Computed values

Q: What does optB86b-vdW give for Al$_{2}$Ga$_{2}$N$_{3}$P [Cmm2] (remark: doubtful: the gap is so narrow that the bands may be inverted)?
A: The hole conductivity effective mass (directional harmonic mean) is 0.344 m₀.

Q: What does r²SCAN give for Bi$_{2}$Au$_{2}$O$_{2}$SSe [P4mm]?
A: The hole conductivity effective mass (directional harmonic mean) is 0.351 m₀.

Q: What does rev-vdW-DF2 give for ordered W$_{0.5}$Mo$_{0.5}$Te$_{0.5}$Se$_{1.5}$ [Pm]?
A: The hole conductivity effective mass (directional harmonic mean) is 1.039 m₀ and the formation energy referenced to the P-6m2 phases of WMoSe$_{4}$ and WMoTe$_{4}$ is 15.94 meV per atom.

Task: estimate the GGA-PBEsol result for Zn$_{4}$Mg$_{2}$Se$_{3}$Te$_{3}$ [P3m1].
Answer: hole conductivity effective mass (directional harmonic mean) 0.315 m₀, modulus of rigidity (Hill average) 19.57 GPa, VRH Young's modulus 51.94 GPa, elastic stiffness c11 81.29 GPa and elastic stiffness c12 35.31 GPa

Task: estimate the mBEEF result for SrGaPO [P3m1].
Answer: hole conductivity effective mass (directional harmonic mean) 0.285 m₀

Task: estimate the BLYP result for NbTaAu$_{3}$Ag$_{3}$S$_{8}$ [C222].
Answer: hole conductivity effective mass (directional harmonic mean) 0.746 m₀ and formation energy referenced to the P-4m2 phases of Ag$_{6}$TaNbS$_{8}$ and Au$_{6}$TaNbS$_{8}$ 2.253 meV per atom

Q: What does r²SCAN give for TaKAs$_{2}$ [I-42d]?
A: The hole conductivity effective mass (directional harmonic mean) is 0.612 m₀.

Q: What does MS-PBEl give for NaKRbSb [P6$_{3}$mc] (remark: doubtful: the cell isn't fully relaxed)?
A: The hole conductivity effective mass (directional harmonic mean) is 0.762 m₀.

Task: estimate the GGA-PBEsol result for Mg$_{6}$SeS$_{5}$ [P-62m].
Answer: hole conductivity effective mass (directional harmonic mean) 0.540 m₀, modulus of rigidity (Hill average) 43.67 GPa, VRH Young's modulus 109.6 GPa, Γ-point frequency of the computational cell's topmost phonon branch 403.8 1/cm, formation energy referenced to the P63/mmc phases of MgSe and MgS 6.580 meV per atom and Poisson's ratio (Hill) 0.255

Task: estimate the r²SCAN result for In$_{2}$S$_{2}$Te [Cc].
Answer: hole conductivity effective mass (directional harmonic mean) 0.673 m₀ and Γ-point frequency of the computational cell's topmost phonon branch 346.1 1/cm

Q: What does HSE06 give for In2Ga4NP4As [P1]?
A: The hole conductivity effective mass (directional harmonic mean) is 0.257 m₀ and the formation energy referenced to the R3 phases of In$_{6}$NP$_{4}$As and Ga$_{6}$NP$_{4}$As is -6.404 meV per atom.

Q: What does GLLB-SC give for Mg3CdAs8 [C222]?
A: The hole conductivity effective mass (directional harmonic mean) is 0.315 m₀.

Task: estimate the GLLB-SC result for BaCaPI [R3m] (remark: doubtful).
Answer: hole conductivity effective mass (directional harmonic mean) 1.044 m₀

Q: What does GGA-PBEsol give for MgZn4S4Te [R3m]?
A: The hole conductivity effective mass (directional harmonic mean) is 0.280 m₀.

Task: estimate the r²SCAN result for Sn2TaNbO7 [Cm].
Answer: hole conductivity effective mass (directional harmonic mean) 0.873 m₀, Γ-point frequency of the computational cell's topmost phonon branch 836.6 1/cm and formation energy referenced to the C2/m phases of Sn$_{2}$Nb$_{2}$O$_{7}$ and Sn$_{2}$Ta$_{2}$O$_{7}$ 0.267 meV per atom

Q: What does HSE06 give for ordered Cd$_{0.75}$Hg$_{0.25}$S$_{0.25}$Se$_{0.75}$ [Pm]?
A: The hole conductivity effective mass (directional harmonic mean) is 0.273 m₀ and the formation energy referenced to the Pm phases of Cd$_{4}$SSe$_{3}$ and Hg$_{4}$SSe$_{3}$ is 5.575 meV per atom.